[r2SCAN+rVV10] ScInTe3 (space group Cmc2_1): E_form = -0.91 eV atom⁻¹
[r2SCAN meta-GGA] KSc2F7 (space group Cmmm), (130) face: γ_surf = 0.48 J/m²